Simulation summary

Task: estimate the detailed balance with unit sticking on rev-vdW-DF2 result for cyclo[CH2CH2CH2CHCH] adsorbed on Al-terminated RuAl(100) (remark: this method missed its lab check on binding energies).
Answer: log10 of the desorption rate constant in s⁻¹ (200 °C) 6.9, log10 of the desorption rate constant in s⁻¹ (300 °C) 8.9 and log10 of the desorption rate constant in s⁻¹ (400 °C) 10.2